Computed values

rearranged form of bare monoclinic HfO2(001), then modified (added HCl: 11.4 per nm²), recoil ejection of H2O from the surface, kick along the outward normal to the group H2O as a whole, which has 1 O-Hf bond to the surface and whose O lies 2.31 Å below the highest atom, 1.06 nm² cell at 0 K by r2SCAN (remark: not checked against measurements) → neutral H2O removal energy at frozen geometry 1.81 eV
bare NiSi(010), in the setting Pnma, whose b is the shortest axis, recoil ejection of Si from the surface, kick 25° from the outward normal at a random open azimuth to the Si atom, which has 4 Si-Ni and 1 Si-Si bonds to the surface and lies 0.01 Å below the highest atom, 1.13 nm² cell at 0 K by r2SCAN molecular dynamics (remark: not checked against measurements; a weaker kick sends it skimming sideways, and might free it in the end; from the kinematics of one elastic head-on hit from behind, so not a sputtering threshold) → lowest helium-ion bombardment energy capable of producing the threshold recoil 19.9 eV, lowest neon-ion bombardment energy capable of producing the threshold recoil 8.93 eV, lowest argon-ion bombardment energy capable of producing the threshold recoil 8.96 eV, lowest krypton-ion bombardment energy capable of producing the threshold recoil 11.6 eV, lowest xenon-ion bombardment energy capable of producing the threshold recoil 15.0 eV, threshold electron energy for knock-on ejection 101 keV
the reaction IrCp(CO)2* → Ir(cyclo[CCHCHCHCH])(CO)2* + H* on Ir(111) precovered with 1.9 (Cp) per nm², 1.61 nm² cell by harmonic transition-state theory on r2SCAN+rVV10//rev-vdW-DF2 (remark: the same calculation in rev-vdW-DF2 missed its lab check on clean surfaces' barriers; an adsorbate's ring lies on the surface, and has nearly left its metal; the layer has a lower arrangement that the search missed; may be too fast, as any rise to the separated fragments isn't counted) → log10 of the forward rate constant in s⁻¹ at 200 °C 9.0, log10 of the forward rate constant in s⁻¹ at 300 °C 9.8, log10 of the forward rate constant in s⁻¹ at 400 °C 10.4
AlCl3* → AlCl2* + Cl* on Al-precovered Al/Sc-terminated Al3Sc(111) (16.4 Al/nm²), A = 1.16 nm² by rev-vdW-DF2 (remark: this method missed its lab check on clean surfaces' barriers; the surface itself rearranges; an adsorbed state may be short-lived; further bonds break past the saddle) → energy barrier for the surface reaction from the adsorbed initial state 0.50 eV